Calculated properties

We ran DFT (r2SCAN) on Pd9In2Sn in #164 and found that its density is 11.25 g/cc, its mean nearest-neighbor separation is 2.824 Å, its lattice parameter along the a axis is 5.664 Å, its c lattice constant is 6.939 Å and its mean Pd-site bond distance (CN = 12) is 2.832 Å.
We ran HSE06@PBE on SnGeO4 in #65 ((001) in-plane biaxial strain of +0.75%) and found that its computed minimum direct band gap is 2.674 eV.